DFT results

With r2SCAN on HSE06 geometries, we obtain for the point defect Hf_Al in wurtzite aluminum nitride (charge -1, spin 1, about Cs symmetry) (remark: the ground state is unsure) a spin population summed over all Al atoms of 0.68 electrons, a spin population summed over all Hf atoms of 0.68 electrons and a spin population summed over all N atoms of 0.64 electrons.
Calculations on Ca on Al's site next to Hf on Al's site in alpha-Al2O3 in R-3c (charge +1, spin 1/2, about C1 symmetry) with HSE06 yield a spin population summed over all Al atoms of -0.02 electrons, a spin population summed over all Ca atoms of 0.02 electrons, a spin population summed over all Hf atoms of 0.00 electrons and a spin population summed over all O atoms of 1.00 electrons.